detailed balance with unit sticking on r2SCAN+rVV10//rev-vdW-DF2 predicts that HF(ads) on Mo(111) (remark: the same calculation in rev-vdW-DF2 missed its lab check on binding energies) has a log10 of the desorption rate constant in s⁻¹ (200 °C) of 7.8, a log10 of the desorption rate constant in s⁻¹ (300 °C) of 8.9 and a log10 of the desorption rate constant in s⁻¹ (400 °C) of 9.7. detailed balance with unit sticking on optB88-vdW//rev-vdW-DF2 predicts that SiH2F2 on the Si-terminated IrSi(011) surface (axes b < a < c) (remark: the same calculation in rev-vdW-DF2 missed its lab check on binding energies; some starts fell apart, so it may be short-lived) has a log10 of the desorption rate constant in s⁻¹ (200 °C) of 12.1, a log10 of the desorption rate constant in s⁻¹ (300 °C) of 12.5 and a log10 of the desorption rate constant in s⁻¹ (400 °C) of 12.8.